First-principles data

free-standing (001) slab of monoclinic (P21/c) Hf<sub>0.5</sub>Zr<sub>0.5</sub>O<sub>2</sub> with 8 cation layers, alternating Hf/Zr layers, coverage of 2 H<sub>2</sub>O per 27 Å² surface cell on each side | HSE06 on r2SCAN+rVV10 geometries (remark: the same calculation in r2SCAN+rVV10 missed its lab check) | surface energy γ (mean of both faces, relative to the crystal and free H2O at 0 K): 0.0 J/m2 | energy of adsorption on the initially bare film, per H<sub>2</sub>O (negative when energetically favoured): -1.262 eV
carbon-doped oxide (SiCOH) with one CH3 per Si (amorphous Si<sub>22</sub>C<sub>22</sub>O<sub>33</sub>H<sub>66</sub> model), reaction Si-CH3 + H2O → Si-OH + CH4 of one molecule with one Si-CH3 bond, one site picked for a low-lying TS, d(Si–C) = 1.84 Å, attacked Si bound to 3 O + 1 C, leaving C to 3 H + 1 Si, ∠Si–C–X = 111°, 111°, 112° | rev-vdW-DF2 on r2SCAN+rVV10 geometries (remark: the same calculation in r2SCAN+rVV10 missed its lab check on reaction energies; the glass is a bond-switching model) | reaction energy ΔE (from the isolated molecule and bare glass, byproduct released as gas, negative if favorable): -1.18 eV
Cr diffusion along the Σ7 (321)[-111] symmetric tilt grain boundary in fcc Au | DFT (PBEsol) (remark: the same calculation in r2SCAN missed its lab check; may depend on the cell's width) | activation energy for diffusion along [1-45] (including any defect formation energy): 1.10 eV | minimum activation energy over directions, referenced to bulk diffusion: -0.59 eV | activation energy in the easiest direction minus the bulk value, plus the segregation energy: -0.59 eV
low-density a-InGaZnO<sub>4</sub> (ρ = 5.24 g/cm³), O atom (bonded to 2 Ga and 1 Zn; 3.88 Å from the defect) at an O vacancy holding one H (charge +1; as H on metal; the missing O was bonded to 2 Ga and 1 Zn; nearest metals Ga at 1.7 Å, Ga at 1.8 Å, Zn at 3.4 Å, Ga at 3.9 Å and In at 3.9 Å) | HSE06 on r2SCAN geometries (remark: such values missed their lab check; a learned potential made the glass) | NQCC C_Q for ¹⁷O: 5.58 MHz